First-principles data

With SCAN+rVV10, we obtain for Zr<sub>4</sub>TiC<sub>4</sub>N [Imm2] a density of states N(E) averaged over approximately E<sub>F</sub> ± 0.4 eV of 0.167 states/eV per atom.